According to TM, monoclinic AgRuO$_4$ [C2/c, monoclinic] has a density of electronic states g(E) within roughly 0.4 eV on either side of the Fermi level of 0.509 states/eV per atom. According to GAM, triclinic Nb$_5$Ta$_2$HfN$_8$ [P1, triclinic] has a density of electronic states g(E) within roughly 0.4 eV on either side of the Fermi level of 0.261 states/eV per atom. According to DFT-r2SCAN, Hf substituting for Ni (site 1 of 2) in SrNi4O8 [R-3m] (1 in 8) has a density of electronic states g(E) within roughly 0.4 eV on either side of the Fermi level of 0.309 states/eV per atom, a spin polarization near E$_F$ of 67.13 %, a net spin magnetization integrated over the cell of 3.985 μ_B and a maximum spin magnetic moment on a single atom of 0.902 μ_B. According to DFT-PBEsol, Cs2InBr5 [P4/mmm] has a heat of formation of -1.5 eV atom⁻¹. At the DFT-r2SCAN level, Sr3Ca3HfO8 [C2/m] shows a Hill-averaged shear modulus G$_H$ of 64.71 GPa, a VRH Young's modulus of 160.0 GPa, an excess enthalpy over a mechanical mixture of Fm-3m Sr$_6$HfO$_8$ and Fm-3m Ca$_6$HfO$_8$ of 30.29 meV atom⁻¹, a Voigt-Reuss-Hill Poisson ratio ν$_{VRH}$ of 0.236, a longitudinal wave speed c$_L$ in a polycrystal of 6.268 km s⁻¹ and an isotropic aggregate V$_S$ of 3.683 km s⁻¹. At the DFT-HSE06 level, hexagonal Ir$_5$Cr [P-62m, hexagonal] shows a calculated bandgap energy of 0.0 eV. According to DFT-PBEsol, a neutral Ga-on-In antisite in InGa2Te4 [I-4] (35-atom cell) has a mean outward displacement of first-shell atoms from the defect site of -0.180 Å and a maximum displacement of a host atom from its unrelaxed position of 0.183 Å. At the DFT-PBEsol level, hexagonal MnScGe [P-62m, hexagonal] shows an average volume per atom of 16 Å^3/atom. At the DFT (LDA) level, Mg2HfO4 [C2/m] shows a calculated E$_g$ (direct) of 3.759 eV. At the DFT-r2SCAN level, tetragonal Al$_5$Ni$_4$Rh(110) [P4/mmm, tetragonal] (8.2 Å slab) shows an average distance from each atom to its closest neighbor of 2.438 Å, a height difference between the highest and lowest nuclei in the film of 6.385 Å and a separation of the closest pair of atoms of 2.377 Å. At the DFT-PBEsol level, a neutral C monovacancy (site 3 of 3) in rhombohedral ordered Zr$_{0.4}$Ti$_{0.6}$C [R-3m, rhombohedral] (supercell size: 40 atoms) shows a density of electronic states g(E) within roughly 0.4 eV on either side of the Fermi level of 0.214 states/eV per atom. At the MS1 level, a (0001) film of Rh$_2$Sc$_3$ (film thickness ~11 Å) shows a density of electronic states g(E) within roughly 0.2 eV on either side of the Fermi level of 0.773 states/eV per atom. At the DFT-HSE06 level, substitutional P on the S site in tetragonal ordered Mg$_{0.25}$Cd$_{0.5}$Hg$_{0.25}$S [I-42m, tetragonal] (1/16 substitution) (remark: doubtful: the run may have ended in a false, metastable or unconverged electronic or spin state) shows a substitutional energy of 2.8 eV. According to DFT-HSE06, rhombohedral CuRbCs$_4$Sb$_2$ [R-3m, rhombohedral] has a calculated bandgap energy of 1.2 eV. According to DFT-r2SCAN, substitutional Sb on the S site (site 2 of 3) in orthorhombic MnCu$_2$SiS$_4$ [Pmn2$_1$, orthorhombic] (1/16 substitution) has a net spin magnetization integrated over the cell of 19 μ_B and a maximum spin magnetic moment on a single atom of 4.336 μ_B. At the SOGGA level, Sc5NiAg4 [P4/mmm] shows a density of electronic states g(E) within roughly 0.2 eV on either side of the Fermi level of 0.846 states/eV per atom.